{"formula": "Cd3Y4Fe2", "sg": "P2/m", "case": "no spin", "xc": "SCAN+rVV10", "remark": "doubtful: it includes the strain energy of another functional's geometry", "ΔE relative to the FM-initialized calculation [meV per Fe atom]": 418.3}
{"formula": "Fe6Si", "sg": "R-3m, #166", "case": "non-spin-polarized", "xc": "DFT-LDA", "remark": "doubtful: it includes the strain energy of another functional's geometry", "ΔE relative to the FM-initialized calculation [meV per Fe atom]": 200.2}
{"formula": "Fe2Pd3Au", "sg": "P4/mmm, #123", "case": "spins antiparallel between neighbouring (100) planes", "xc": "r2SCAN meta-GGA", "remark": "doubtful: it includes the strain energy of another functional's geometry", "ΔE relative to the FM-initialized calculation [meV per Fe atom]": 91.55}
{"formula": "Fe6AlGe", "sg": "P-6m2, #187", "case": "non-spin-polarized", "xc": "HISS", "remark": "doubtful: it includes the strain energy of another functional's geometry", "ΔE relative to the FM-initialized calculation [meV per Fe atom]": 2371}
{"formula": "CdFeC2O6", "sg": "R-3, #148", "case": "spins antiparallel between neighbouring (0001) planes", "xc": "r2SCAN meta-GGA", "remark": "doubtful: the cells may be in different spin or electronic states, so their differences needn't come from the stated change", "ΔE relative to the FM-initialized calculation [meV per Fe atom]": 0.96}
{"formula": "Fe2Ga2O5", "sg": "P-3m1, #164", "case": "spins antiparallel between neighbouring (11-20) planes", "xc": "DFT-LDA", "remark": "doubtful: it includes the strain energy of another functional's geometry", "ΔE relative to the FM-initialized calculation [meV per Fe atom]": 163.8}
{"formula": "FeZn6", "sg": "Fm-3m, #225", "case": "non-spin-polarized", "xc": "DFT-LDA", "remark": "doubtful: it includes the strain energy of another functional's geometry", "ΔE relative to the FM-initialized calculation [meV per Fe atom]": -57.74}
{"formula": "Fe8Au", "sg": "Immm, #71", "case": "non-spin-polarized", "xc": "HSE06 hybrid DFT", "remark": "doubtful: it includes the strain energy of another functional's geometry", "ΔE relative to the FM-initialized calculation [meV per Fe atom]": 2065}
{"formula": "Fe4PdPtB4", "sg": "P4/m", "case": "no spin", "xc": "WC", "remark": "doubtful: it includes the strain energy of another functional's geometry", "ΔE relative to the FM-initialized calculation [meV per Fe atom]": 160.5}
{"formula": "LaTa2Fe3", "sg": "P4/mmm, #123", "case": "spins antiparallel between neighbouring (110) planes", "xc": "r2SCAN meta-GGA", "remark": "doubtful: it includes the strain energy of another functional's geometry", "ΔE relative to the FM-initialized calculation [meV per Fe atom]": -8.88}
{"formula": "Fe5Pb", "sg": "P4/mmm, #123", "case": "non-spin-polarized", "xc": "GGA-PBEsol", "remark": "doubtful", "ΔE relative to the FM-initialized calculation [meV per Fe atom]": 330.1}
{"formula": "Fe4N3", "sg": "I4/mmm, #139", "case": "non-spin-polarized", "xc": "rMS-RPBEl", "remark": "doubtful: it includes the strain energy of another functional's geometry", "ΔE relative to the FM-initialized calculation [meV per Fe atom]": 239.7}
{"formula": "Fe3Pd5", "sg": "Cmmm, #65", "case": "non-spin-polarized", "xc": "LAK", "remark": "doubtful: it includes the strain energy of another functional's geometry", "ΔE relative to the FM-initialized calculation [meV per Fe atom]": 2530}
{"formula": "Fe2Pt2Pd5", "sg": "C2/m, #12", "case": "spins antiparallel between neighbouring (010) planes", "xc": "OFR2", "remark": "doubtful: it includes the strain energy of another functional's geometry", "ΔE relative to the FM-initialized calculation [meV per Fe atom]": 59.75}
{"formula": "Fe3In2B2", "sg": "Cmmm, #65", "case": "spins antiparallel between neighbouring (100) planes", "xc": "r2SCAN meta-GGA", "remark": "doubtful: it includes the strain energy of another functional's geometry", "ΔE relative to the FM-initialized calculation [meV per Fe atom]": 47.32}
{"formula": "Pd3Fe7", "sg": "C2/m, #12", "case": "non-spin-polarized", "xc": "DFT-LDA", "remark": "doubtful: it includes the strain energy of another functional's geometry", "ΔE relative to the FM-initialized calculation [meV per Fe atom]": 88.12}